| crystal | case | theory | remark | adsorption energy for molecular (undissociated) adsorption, negative if favourable [eV] |
|---|---|---|---|---|
| TiN(100) (clean surface) | MoCl5 adsorbed on a full inhibitor layer of 1,3-diisopropylimidazol-2-ylidene (bound by IiPr → C9H15N2* + ½ H2; 1.7 per nm²), less one molecule per cell,, 1.78 nm² periodic slab model | optB88-vdW//r²SCAN+rVV10 | not checked against measurements; its electronic state is in doubt | -6.10 |